Compound & System & Method & Remark & Result \\
\hline
process e⁻ + Ti(SiCl3)Cl3 → TiCl3⁻ + SiCl3 (DEA, gas phase) & - & r2SCAN-D4//ωB97X-D3(BJ) & not checked against measurements & thermochemical reaction threshold ΔE(0 K) -0.05 eV \\
clean copper (100) surface & reaction H2 → H* + H*, A = 1.01 nm² per cell & r2SCAN+rVV10 & - & transition-state distance of the cleaved H-H bond 1.08 angstrom; lower bound on the imaginary frequency of the transition state 911 cm-1; zero-point vibrational energy (ZPVE) correction to the transition-state energy vs separated reactants -0.02 eV \\